WC run on Mg5S4Se (Cm) finished: formation energy from the elements = -1.42 eV/atom
DFT (PBEsol) run on Sc2LuAlO6 (P-6m2) finished: directional harmonic mean hole mass ⟨1/mh*⟩⁻¹ = 1.148 m_0, arithmetic mean of the Voigt and Reuss shear moduli = 66.25 GPa, isotropic Young's modulus in the Voigt–Reuss–Hill (VRH) scheme = 176.5 GPa, elastic tensor component C11 = 268.5 GPa, elastic tensor component C12 = 173.9 GPa